DFT results

At the rev-vdW-DF2 level, Ni(CH<sub>2</sub>CHCH<sub>2</sub>)<sub>2</sub>* → Ni(CH<sub>2</sub>CHCH<sub>2</sub>)* + CH<sub>2</sub>CHCH<sub>2</sub>* on H-precovered (10.7 nm⁻²) Al/Ni-terminated NiAl(110) (slab cell with a surface area of 0.94 nm²) (remark: this method missed its lab check on clean surfaces' barriers; the layer rearranges into a higher form than its reference, and a lower one may exist) shows a reaction barrier measured from the adsorbed reactant of 0.05 eV, an E<sub>TS</sub> relative to the gas-phase reactant of -0.74 eV and a change in transition-state energy from the clean surface, with both energies relative to the gas of 0.10 eV.
At the r2SCAN+rVV10 level, a gain peak (mostly the umbrella of CH3 bonded to Si) in the infrared difference spectrum (after less before, reacting groups only, field normal to the surface, 20 cm-1 line width) of the step O-H* + SiMe3(OEt) → O-SiMe2(OEt)* + CH4 on OH-terminated amorphous SiO<sub>2</sub> (4.1 OH nm⁻²) (1.5 nm² per periodic cell) (remark: such values missed their lab check in r2SCAN+rVV10; one small patch, and a learned potential made the glass; the product may have lower forms) shows a harmonic wavenumber of 1283 1/cm.
At the LAK ΔSCF on r2SCAN geometries level, a Ga atom (neighbours O at 1.82, 1.87, 1.88, 1.93 and 2.21 Å; nearest metal Ga at 2.97 Å; 2.5 Å from the defect) at interstitial H (charge +1; as a hydroxyl; nearest metals In at 2.5 Å, Ga at 2.5 Å, In at 2.6 Å, In at 2.7 Å and Zn at 2.8 Å) in amorphous InGaZnO_x (In/Ga/Zn molar ratio 3/1/2) (remark: not checked against measurements; a learned potential made the glass; without the cell's charged background, about 0.2 eV higher per unit of positive charge) shows a Ga 2p core-level shift (CLS) from the mean Ga binding energy in the pristine film of -0.19 eV.
At the RPBE//rev-vdW-DF2 level, H transfer to the surface (Si<sub>3</sub>H<sub>8</sub>* → SiH<sub>3</sub>SiH<sub>2</sub>SiH<sub>2</sub>* + H*) on the Si-terminated Mo<sub>3</sub>Si(110) slab with a preadsorbed Cl layer of 8.9 atoms nm⁻² (slab cell with a surface area of 1.35 nm²) (remark: the barrier may be too high, as the path starts above the reactants' lowest state; the saddle has no imaginary mode on a rigid slab; the layer rearranges into a higher form than its reference, and a lower one may exist; the barrier may be too low, as DFT didn't follow the whole path; the reactant is unbound in this method, so this means little) shows a reaction barrier measured from the adsorbed reactant of 2.59 eV.
According to DFT-r2SCAN, O interstitial near the amorphous HfO<sub>2</sub>/amorphous InGaZn<sub>4</sub>O<sub>7</sub> interface (on the a-InGaZn<sub>4</sub>O<sub>7</sub> side, 4.0 Å from interface 2, bonds: 1 O at charge +2, 4 Zn at charge -2, Fermi level at the valence band maximum of a-InGaZn<sub>4</sub>O<sub>7</sub>, chemical potential from O<sub>2</sub> molecules) (remark: one site in one model; not checked against measurements) has an E<sub>f</sub> (q = 0) of 0.97 eV, an E<sub>f</sub> (q = -1) of 1.86 eV and an E<sub>f</sub> (q = -2) of 2.58 eV.
At the r2SCAN+rVV10 level, a bilayer of BiTeCl (Te-Bi-Cl from the bottom) in AbC AcB stacking (anion positions in capital letters, lowest atomic plane first) (remark: not checked against measurements) shows a potential step (top vacuum minus bottom vacuum) of -1923.9 mV and a net number of electrons transferred per unit area from the lower layer to the upper layer of -1.41 ×10¹² cm⁻².
According to LAK on r2SCAN geometries, an O atom (bonded to 1 In, 1 Ga and 1 Zn; 2.50 Å from the defect) at an O vacancy with one H 2.7 Å away (charge -1; as H on metal; the missing O was bonded to 2 In and 1 Zn; the metals nearest to the vacant site are Zn at 1.7 Å, In at 1.7 Å, In at 2.3 Å, Zn at 3.2 Å and In at 3.3 Å) in low-density amorphous structure of InGaZnO<sub>4</sub> at 5.53 grams per cubic centimetre (remark: such values missed their lab check; a learned potential made the glass; metals trap two of the electrons, and in HSE06 such forms are almost never as stable as charge +1) has an electric quadrupole coupling constant C_Q of the O-17 nucleus of 5.22 MHz.
According to RPBE on rescaled r2SCAN geometries, a free-standing 1.06 nm thick (100) film of TiN in Fm-3m (5 atomic layers, with 5.6 O atoms/nm² adsorbed in an ordered layer on the top face) (remark: this method missed its lab check on elements' work functions; partly reconstructed from the ideal cut) has a WF (avg. of top and bottom faces) of 4.83 eV.
According to DFT-r2SCAN, the Mn<sub>Al</sub> defect in purple plague in #225 has a partial charge on manganese from Bader analysis of 0.84 e, an atomic magnetic moment of manganese of 4.17 μB, a defect relaxation volume of 2.5 Å3, a shortest Mn-Au interatomic distance of 2.66 Å and a shortest Mn-Al interatomic distance of 2.99 Å.
At the HSE06 on r2SCAN geometries level, an O atom (bonded to 2 Ga and 1 Zn; 3.76 Å from the defect) at interstitial H (charge +1; as a hydroxyl; nearest metals Ga at 2.4 Å, Ga at 2.4 Å, Ga at 2.8 Å, Zn at 2.9 Å and Ga at 3.0 Å) in amorphous Ga-Zn oxide (Ga:Zn = 5:1) (remark: such values missed their lab check; a learned potential made the glass) shows an electric quadrupole coupling constant C_Q of the O-17 nucleus of 6.36 MHz.
According to HSE06-D3(BJ)//r2SCAN+rVV10, the reaction N-GaMe2* + N → N-GaMe(CH2)* + NH (hydrogen abstraction by a radical; following N-H* + GaMe3 → N-GaMe2* + CH4; the grafted Ga is bonded to one N and one NH2 of the surface) on GaN (10-10) facet with one Ga–NH<sub>2</sub> bond per top Ga and one N–H bond per top N (A<sub>cell</sub> = 0.99 nm²) has a theoretical electronic gap of the thin slab model with its surface states prior to the reaction step of 3.57 eV, a slab HOMO energy vs. vacuum before reaction of -5.83 eV, an E<sub>LUMO</sub> of the slab vs. vacuum (before the step) of -2.27 eV, a theoretical band gap E<sub>g</sub> of the thin slab with surface states at the transition-state geometry of 3.34 eV, a theoretical final-state band gap E<sub>g</sub> of the thin slab (with surface states, without any gas-phase product) of 3.47 eV and a vacuum-aligned highest occupied eigenvalue of the slab in the final state without any gas-phase product of -5.79 eV.
According to ωB97X-D3(BJ), an intermediate of the gas-phase ligand exchange MoCp2Cl2 + AlCl3 → MoCpCl3 + AlCpCl2 (singlet, with both the old and the new bonds) (remark: spin-contaminated) has a S − ΣS(free reactants) at 298 K, 1 bar of -177.0 J/(mol K), a Hirshfeld partial charge summed over the first reactant's atoms of 0.16 e and an unsigned net spin population on reactant 1's atoms of 0.00.
According to PBEsol on rescaled r2SCAN geometries, a substrate-free layer, 1.28 nm thick, parallel to the (100) plane of nickel monosilicide in #62 (atomic layers: 20, termination: Si on Ni (both surfaces), as-cut outer layer spacing: 0.87 Å, adsorbate: F (ordered, top surface), coverage: 5.4 atoms/nm², temperature: 300 K, current direction: [001]) (remark: not checked against measurements) has a conductance per unit width in the ballistic limit (Fermi energy shifted by -0.2 eV) of 4.82 G₀/nm, a conductance per unit width in the ballistic limit (Fermi energy shifted by -0.1 eV) of 4.97 G₀/nm, a conductance per unit width in the ballistic limit (Fermi energy shifted by +0.1 eV) of 5.87 G₀/nm and a conductance per unit width in the ballistic limit (Fermi energy shifted by +0.2 eV) of 6.74 G₀/nm.
According to r2SCAN+rVV10, the reaction F* + H* → HF(g) (recombinative desorption) at two neighbouring top atoms (Ge-F and Sn-H) on Ge(111) surface with all other surface sites capped by H (in-plane supercell area 1.25 nm²) (remark: not checked against measurements) has an E<sub>rxn</sub> to fully separated products of 1.64 eV, a pre-desorption reaction energy (to adsorbed products) of 1.26 eV and an E<sub>des</sub> of the gaseous product of 0.38 eV.
At the RPBE at r2SCAN's lattice level, the Li<sub>i</sub>–Be<sub>Ga</sub> pair in beta-gallium oxide in #12 (0 charge state, 4-fold coordinated Ga site, Cs symmetry) shows an average distance between the defect Be atom and 3 neighboring O atoms of 1.567 Å and a d<sub>min</sub>(Li–O) at the defect of 1.758 Å.
At the HISS level, a C dangling bond (backed by three C, a C on a Si site of the top layer) with Sb in place of the C near the interface of SiO2 on the polar faces of 4H-SiC (model 4) (1.1 Å into the 4H-SiC from interface 1, the Si face, (0001), of 4H-SiC against SiO2) (remark: one site in one model; not checked against measurements) shows a passivation reaction energy (negative if exothermic) exchanging atoms with rhombohedral Sb and graphite (Fermi level at mid-gap of 4H-SiC) of -2.23 eV.
At the DFT-r2SCAN level, the Cu<sub>i</sub>–In<sub>Hf</sub> pair in monoclinic hafnium oxide (ground-state configuration in each charge state) (remark: the supercell may bias an open shell's anisotropy; not checked against measurements) shows a slope of defect formation energy vs. (001) biaxial tensile strain, charge state +1, Fermi level at VBM of -155 meV/% and a first derivative of the defect formation energy with respect to tensile strain, [100] uniaxial stress, q = +1, Fermi level pinned at the top of the valence band of -75 meV/%.
At the DFT-r2SCAN level, vacancy-mediated copper diffusion in Al<sub>3</sub>Ni<sub>2</sub> in #164 (on the Al sublattice, in a pair with one Al vacancy) shows a QTAIM (Bader) net atomic charge of Cu at the saddle point of -0.34 e, a magnetic moment of Cu at the transition state of 0 μB, a defect relaxation volume in the saddle-point configuration of -5.3 Å3, a minimum Cu-Ni distance at the transition state of 2.35 Å and a minimum Cu-Al distance at the transition state of 2.48 Å.
According to rev-vdW-DF2//r2SCAN+rVV10, the etch step (*Si)3CH + O(g) → (*Si)3C• + OH(g) (O• taking H) on 4H-SiC(000-1), with one H on each top C atom (0.98 nm² cell) (remark: r2SCAN+rVV10 missed its lab check on barriers; on the hexagonally stacked one of this polytype's two terraces; semilocal DFT tends to lower or remove radicals' barriers) has an apparent activation barrier relative to the separated reactants of -0.63 eV.
According to ωB97M-V//ωB97X-D3(BJ), an intermediate in the gas-phase ligand-exchange reaction ReF₆ + AlCl₃ → ReClF₅ + AlCl₂F (doublet, old and new bonds both present) (remark: not checked against measurements; strong spin-orbit coupling is left out) has an enthalpy change from the free reactants at 298 K of -29.2 kJ/mol.
At the transition-state theory with Eckart tunneling on PW6B95-D3(BJ)//ωB97X-D3(BJ) level, the gas-phase protolysis Rh(CH2CHCH2)3 + CH3C(O)OH → Rh(CH2CHCH2)2(CH3C(O)O) + CH3CHCH2 (remark: the same calculation in ωB97M-V missed its lab check on rates; part of the path wasn't followed, so the barrier may be higher) shows a log10(k<sub>∞</sub>/cm³ molecule⁻¹ s⁻¹) at 100 °C of -23.0, a log10(k<sub>∞</sub>/cm³ molecule⁻¹ s⁻¹) at 200 °C of -21.5, a log10(k<sub>∞</sub>/cm³ molecule⁻¹ s⁻¹) at 300 °C of -20.4 and a log10(k<sub>∞</sub>/cm³ molecule⁻¹ s⁻¹) at 400 °C of -19.6.
At the DFT-r2SCAN level, an O atom (bonded to 1 In and 2 Ga at 1.83 to 2.12 Å) (the lower in coupling of 2 such) in amorphous indium-gallium oxide (1:2 In:Ga) (quenched, defect-free, sample ID 8) (remark: such values missed their lab check; a learned potential made the glass) shows an electric quadrupole coupling constant C_Q of the O-17 nucleus of 5.66 MHz and an EFG asymmetry parameter η of 0.67.
According to DFT-PBEsol, the band of the symmetric N-H stretch of NH2 bonded to Al and Hf (one mode per cell) at the reacting site before the step N-H* + N-Hf(NH2)3* → (N)2Hf(NH2)2* + NH3 (earlier: HfCl4 binds at N-H and loses Cl as HCl, then NH3 replaces the grafted group's Cl with NH2, releasing HCl (three times)) on AlN(10-10), with one NH2 on each top Al and one H on each top N (0.9 nm² cell) (remark: another conformer than in r2SCAN+rVV10) has a ⟨d⟩ of the stretching bonds of 1.029 Å.
At the rev-vdW-DF2 on r2SCAN+rVV10 geometries level, one He atom in borosilicate glass with four B to 15 Si (modelled as Si30B8O72) (at one cell's bottleneck, in a ring of 8 Si, 3 B and 11 O atoms, centred 1.99 Å from the nearest atom of the undisturbed glass, closest contact He to O 2.34 Å) (remark: not checked against measurements; the glass is a bond-switching model) shows an activation energy of permeability (peak of the lowest-barrier path across the glass, gas-phase reference) of 0.24 eV and a diffusion energy barrier ΔE<sub>diff</sub> (top of the easiest pathway through the glass, with the lowest-energy site as zero) of 0.30 eV.
At the r2SCAN+rVV10 level, the band of the C-H stretch of CH3 bonded to three Mo (the higher in wavenumber of 2 such; one mode per cell) at the reacting site after the step Pt(MeCp)Me3 → Pt(MeCp)Me2* + Me* on bare Mo(110) (1.1 nm² cell) (remark: other bonds also changed, which the equation doesn't show; the product may have lower forms) shows a ⟨d⟩ of the stretching bonds of 1.101 Å and a Cartesian spring constant between the bonded atoms along the internuclear axis of 27.7 eV/Å².
According to HSE06-D3(BJ)//r2SCAN+rVV10, YF<sub>3</sub>(010) with one added YF<sub>3</sub> unit (1.66 nm² slab cell) has a valence band maximum of the slab relative to vacuum of -10.44 eV and an E<sub>LUMO</sub> − E<sub>vac</sub> of the slab of -1.92 eV.
At the PBEsol on HSE06 geometries level, the H<sub>i</sub>–Ta<sub>Zr</sub> pair in monoclinic zirconia (charge -1, spin 1/2, about C1 symmetry, nucleus: O with 2 Zr at 2.02 to 2.11 Å, 1 Ta at 2.09 Å and 1 H at 2.15 Å, 2.09 Å from the atom with the most spin) shows an isotropic hyperfine parameter a for ¹⁷O of 2.08 MHz, an anisotropic ¹⁷O hyperfine coupling constant b (A∥ = a + 2b) of -2.22 MHz, a ¹⁷O quadrupole coupling constant of -1.89 MHz and a Voronoi spin population of the atom of 0.030 electrons.
At the DFT-r2SCAN level, an additional germanium atom in an amorphous SiBCN matrix containing 8% hydrogen (q = +2, E<sub>F</sub> = E<sub>g</sub>/2 above the VBM, average of the lowest-energy sites of all cells) (remark: not checked against measurements; the glass is a bond-switching model; the guest binds to a flaw of the glass in some cells; the glass settled further in some cells) shows a heat of solution relative to bulk Ge of 1.00 eV and an E<sub>sol</sub> vs. isolated Ge atom of -2.88 eV.
At the DFT-r2SCAN level, F solute at the Σ7(321)[-111] STGB of fcc Cu (one impurity atom per 0.96 nm²) (remark: this method missed its lab check) shows a solute binding energy at the most stable site relative to a substitutional site in bulk Cu, negative if bound of -1.05 eV.
According to r2SCAN+rVV10, Nb_3 on W(110)-(2×1)-O (0.5 ML, threefold hollow sites) (lowest-energy motif found, surface reactions not excluded) (remark: it reacts with the surface, and a lower structure may well be missing) has a smallest Nb-Nb separation within the cluster of 3.02 Å, a min. distance to a surface oxygen atom of 1.89 Å, a sum of the Bader charges of the cluster atoms of 4.41 e, a Hirshfeld net spin population N↑ − N↓ of the cluster of 0.0 μB and an adhesion energy relative to the free cluster frozen in its supported geometry (positive = bound) of 17.52 eV.
At the rev-vdW-DF2//r2SCAN+rVV10 level, the reaction O(surface) + 2 HF(g) → 2 F(surface) + H2O(g) on fluorinated rutile TiO<sub>2</sub> (110) surface in reconstructed form, terminal and bridging F present, with 5.2 O per nm² replaced by 2 F each (1.15 nm² slab cell) (remark: not checked against measurements; a rebuilt layer, which a real surface needn't reach; sensitive to the slab's thickness) shows a mean energy change of the reaction on going from 3.5 nm⁻² to this coverage of -0.80 eV.
According to RPBE//rev-vdW-DF2, the reaction MoF6* + SiI3* → MoF5* + SiFI3* on Si-terminated Mo5Si3(110) (remark: the path may rise further; a much lower path may exist; only an estimate, as no saddle converged; further bonds break past the saddle) has a ΔE‡ from the separately adsorbed reactants of 0.87 eV.